Simulation summary

formula & symmetry & case & theory & remark & result \\
\hline
TaVO5 (tantalum vanadium oxide) & Pnma & substitutional bromine impurity at the oxygen site (site 1 of 4), 1 in 20 & DFT-PBEsol & doubtful & net μ_spin per cell 0.245 μB; maximum site-projected spin moment 0.068 μB \\
Ga2Al3BN6 & R3 & substitutional iron impurity at the gallium site (site 2 of 2), 1 in 8 & DFT (r2SCAN) & - & net μ_spin per cell 5 μB; maximum site-projected spin moment 3.696 μB \\
Sc4Co3Zn intermetallic & P4/mmm & substitutional indium impurity at the zinc site, 1 in 4 & DFT (r2SCAN) & doubtful: two programs disagree under PBEsol & net μ_spin per cell 3.83 μB \\
MoRu5Co intermetallic & P3m1 & substitutional tungsten impurity at the molybdenum site (next to 3 Co, 6 Mo and 3 Ru), 16.7% W & DFT (r2SCAN) & doubtful & net μ_spin per cell 8.852 μB \\
ZrTi2SnS8 (zirconium titanium tin sulfide) & P3m1 & neutral antisite tin on the sulfur sublattice (site 1 of 8), 36-atom cell & DFT (r2SCAN) & - & net μ_spin per cell 3.956 μB; maximum site-projected spin moment 0.578 μB \\
Ga3AlN4 & Fmm2 & neutral N vacancy (site 1 of 4), 32-atom cell & DFT (LDA) & doubtful: the moment doesn't fit the electron count, so bands are partly filled on this k-mesh & net μ_spin per cell 0.564 μB; maximum site-projected spin moment 0.094 μB \\
KNaTiF6 (potassium sodium titanium fluoride) & P312 & neutral native potassium interstitial, 27-atom cell & DFT-PBEsol & - & net μ_spin per cell 1 μB; maximum site-projected spin moment 0.260 μB \\
CsAuZnTe2 (cesium gold zinc telluride) & Cmme & substitutional mercury impurity at the gold site, 12.5% Hg & r²SCAN+D4 & - & net μ_spin per cell 1 μB; maximum site-projected spin moment 0.186 μB \\